Calculated properties

Calculations on the β-Ge3N4(0001) surface (thickness t = 7.7 Å) with LDA yield an electron affinity χ of 5.36 eV. Calculations on niobium substituting for hafnium in ordered BaHf0.5Zr0.5O3 (P4/mmm) (on 1 of 4 sublattice sites) with r2SCAN yield an a-axis length of 4.180 Å, a c-axis lattice parameter of 8.373 Å, a mean dopant-site bond length (CN = 6) of 2.050 Å and a change in average atomic volume of -0.634 %. Calculations on Mo2ZrS6 (Cm) with GFN1-xTB (tight binding) yield a mean density of states in a window of roughly ±0.4 eV centred on E_F of 0.578 states/eV per atom. Calculations on niobium substituting for tungsten in ordered W0.5Mo0.5Se2 (P-3m1) (on 1 of 6 sublattice sites) with rev-vdW-DF2 yield an a-axis length of 3.319 Å, a c-axis lattice parameter of 25.96 Å, a mean dopant-site bond length (CN = 6) of 2.579 Å and a change in average atomic volume of 0.334 %. With PBEsol, we obtain for the (110) surface of MgCdTe2 (I-42d) (9.1 Å film) an E_vac − E_VBM of 5.61 eV. Calculations on In6AsP2Sb3 (P31m) with r2SCAN yield a bulk elastic modulus of 51 GPa. With r2SCAN, we obtain for the LaSH(100) surface (P4/nmm) (thickness t = 16.3 Å) a separation of the film's two opposite outermost atomic planes of 14.67 Å and a minimum atomic pair distance r_min of 2.352 Å. With PBE, we obtain for the CuNi2Co(110) surface (P4mm) (thickness t = 7.1 Å) a surface energy σ of 2.08 J/m^2. With PBE, we obtain for phosphorus substituting for sulfur (site 3 of 3) in ordered Hf0.5Zr0.5S1.5Se0.5 (Pm) (on 1 of 12 sublattice sites) (remark: doubtful: it includes the strain energy of another functional's geometry) a substitutional energy of 2.54 eV. With RPBE, we obtain for a sheet of TiS2 (P-3m1) (5 layers) a workfunction of 5.72 eV. With PBEsol, we obtain for the SnCd2O4(010) surface (Pbam) (thickness t = 14.9 Å) an electron affinity χ of 5.38 eV. With PBE, we obtain for GaAlS3 (C2/m) an a-axis length of 15.53 Å, a unit-cell edge length b of 3.657 Å, a c-axis lattice parameter of 7.059 Å and a conventional-cell β of 102.9 °. Calculations on the (0001) surface of AuInSn (R-3m) (15.3 Å film) with PBE yield a workfunction of 4.04 eV. Calculations on Hf substituting for Zr in CaZrO3 (P3m1) (under +2% of biaxial strain in the (0001) plane (on the ordered crystal's own axes), 1 in 6) with LDA (remark: doubtful) yield a substitutional energy of -0.23 eV. Calculations on a neutral gallium vacancy defect in cubic GaP (Ga-rich environment, 32 atoms per supercell) with PBEsol yield a formation energy of 4.39 eV. Calculations on a neutral aluminum vacancy defect in ordered GaAl0.5In0.5O3 (R3) (relative to the pure elements, supercell of 40 atoms) with MACE-MPA-0 (machine-learned potential) yield a formation energy of 11.64 eV. With r2SCAN, we obtain for neutral tin on the silicon site (site 9 of 9) in ordered Sn0.1Si0.9 (Cm) (Si-rich environment, 30 atoms per supercell) a formation energy of -0.31 eV. Calculations on ordered Mg0.75Cd0.25 (P6_3/mmc) with PBEsol yield a mean density of states in a window of roughly ±0.2 eV centred on E_F of 0.334 states/eV per atom. With PBEsol, we obtain for the ordered GaP0.4As0.6(100) surface (Imm2) (thickness t = 5.9 Å) a surface energy σ of 0.81 J/m^2. With r2SCAN, we obtain for the (010) surface of TiMoCo (Ima2) (8.8 Å film) a surface energy σ of 2.82 J/m^2. With PBE, we obtain for the rock-salt LiH(110) surface (thickness t = 9.9 Å) an electron affinity χ of 1.12 eV. With PBE, we obtain for the ordered Ga0.75Al0.25P0.75As0.25(11-20) surface (R3m) (thickness t = 3.9 Å) (remark: doubtful: it includes the strain energy of another functional's geometry) a surface energy σ of 0.59 J/m^2. With PBE, we obtain for corundum-type Rh2O3 a volume per atom of 11.0 Å3/atom. Calculations on CsReO4 (Fddd) with PBE yield a computed largest gap near E_F of 4.261 eV and a computed electronic gap between occupied and empty levels of 4.261 eV.